First-principles data

According to r²SCAN, the C_i defect in Nb3Ge2 (P4/mbm, tetragonal) has a single-atom carbon binding energy in the host of -0.69 eV, a ΔV on adding one C atom of 5.2 Å3 and a total magnetic moment of the cell with one extra C atom relative to the pristine cell of 0.00 μB.
According to r²SCAN, the C_i defect in AlGe (P-1, triclinic) has a single-atom carbon binding energy in the host of -2.14 eV, a ΔV on adding one C atom of 12.1 Å3 and a total magnetic moment of the cell with one extra C atom relative to the pristine cell of 0.00 μB.
At the r²SCAN level, interstitial C in BaSiO3 (P212121) (remark: with the framework broken) shows a single-atom carbon binding energy in the host of -4.67 eV.
At the r²SCAN level, interstitial C in Zr8N7 (C2/m) shows a single-atom carbon binding energy in the host of 1.74 eV, a ΔV on adding one C atom of 1.7 Å3 and a total magnetic moment of the cell with one extra C atom relative to the pristine cell of 0.00 μB.
At the r²SCAN level, the C_i defect in half-Heusler BiPtDy (remark: 4f moments left out) shows a single-atom carbon binding energy in the host of -4.09 eV, a ΔV on adding one C atom of 9.8 Å3 and a total magnetic moment of the cell with one extra C atom relative to the pristine cell of 0.00 μB.
According to r²SCAN, the C_i defect in alpha-niobium dioxide (I41/a, tetragonal) (remark: with one O atom pushed out of its site) has a single-atom carbon binding energy in the host of -3.98 eV and a ΔV on adding one C atom of 5.6 Å3.
According to r²SCAN, the C_i defect in GaTi3C2 MAX phase has a single-atom carbon binding energy in the host of -1.56 eV, a ΔV on adding one C atom of 4.3 Å3 and a total magnetic moment of the cell with one extra C atom relative to the pristine cell of 0.00 μB.
According to r²SCAN, interstitial C in Ni25Si9 (P-3) has a single-atom carbon binding energy in the host of -1.79 eV, a ΔV on adding one C atom of 5.8 Å3 and a total magnetic moment of the cell with one extra C atom relative to the pristine cell of 0.00 μB.